Simulation summary

Ir3RuSc4 in No. 139, point defect Ru_Ir^{0} (site 2 of 2), 32-atom supercell, elemental reference states / r2SCAN / energy of formation: 1.01 eV
Al4CuAg2 in No. 44 / PBEsol (remark: without LO-TO splitting) / top zone-centre optical mode: 312 cm^-1
Co9Ir5 in No. 156, point defect Ni_Ir (site 5 of 5), 6.67% Ni doping / r2SCAN / N(E) within ~0.4 eV of E_F: 0.866 states/eV per atom / spin polarization around the Fermi energy: -34.34 % / M_tot per cell: 58.13 μB / maximum site-projected spin moment: 2.025 μB
SnGa2Te in No. 122, point defect S_Te, site fraction 1/10 / HSE06 / calculated max. energy gap near E_F: 0.644 eV / calculated gap between the highest occupied and lowest unoccupied levels: 0.644 eV
Al2NiRu2Ti in No. 99, point defect Sn_Al (next to 5 Al, 4 Ni, 4 Ru and 1 Ti), site fraction 1/8 / r2SCAN+SOC / N(E) within ~0.4 eV of E_F: 0.372 states/eV per atom
SnKF3 in No. 148 / r2SCAN / m_h* (harmonic average over directions): 2.354 m0
Mn2FeSi in I4/mmm / PBEsol (remark: doubtful) / a: 3.902 Å / lattice parameter c: 11.20 Å
Pb3Fe2TaO9 in No. 164 / r2SCAN / a: 5.588 Å / lattice parameter c: 6.877 Å
Fe2MgP2O8 in No. 1, point defect Mg_i^{0}, 26 atoms per supercell / WC / M_tot per cell: 14 μB / maximum site-projected spin moment: 3.365 μB
Ca2Ti3O8 in C2/m, (110) surface, 5.2 Å film / SevenNet-l3i5+D3(BJ) (machine-learned potential) / γ_surf: 1.12 J/m²
Cu2GeS3 in Cm, Pd substituting for Ge, 1 in 5 / LDA / N(E) within ~0.4 eV of E_F: 0.308 states/eV per atom
W3NbSSe7 in No. 6, point defect V_Se^{0} (site 2 of 7), 24 atoms per supercell / r2SCAN+rVV10 / mean outward relaxation of the nearest neighbours around the defect: -0.064 Å / largest host-atom relaxation distance: 0.102 Å
Ti6ZrN7 in No. 139 / LDA / N(E) within ~0.4 eV of E_F: 0.426 states/eV per atom
Na2TlPS4 in I-42m, (100) surface, 7.0 Å film / SOGGA (remark: doubtful: it includes the strain energy of another functional's geometry) / γ_surf: 0.26 J/m²
Al2Ga5PAs6 in No. 119, point defect P_As^{0} (site 2 of 3), 28-atom supercell, elemental reference states / PET-OMat-S (machine-learned potential) / energy of formation: -0.13 eV
MoZrTe4 in No. 8 / rVV10 / formation enthalpy: -0.39 eV per atom